- S in place of one Ru atom 2.2 Å below the Ru/Si-terminated CsCl-type RuSi(110) surface: r²SCAN+rVV10 on rescaled rev-vdW-DF2 geometries (remark: the same calculation in rev-vdW-DF2 missed its lab check on pure metals; metastable, as the impurity lies over 1 eV lower away from the site) substitution energy (S taken from gaseous H2S minus H2, Ru returned to solid Ru) 4.43 eV, segregation energy (from the like site 4.2 Å deep, negative if this site is favored) -0.36 eV
- Cu(111) slab with a single Zn-for-Cu substitution at 2.1 Å depth: BEEF-vdW on rescaled rev-vdW-DF2 geometries (remark: the same calculation in rev-vdW-DF2 missed its lab check on pure metals) substitution energy (Zn taken from solid Zn, Cu returned to solid Cu) -0.19 eV, segregation energy (from the like site 4.1 Å deep, negative if this site is favored) 0.02 eV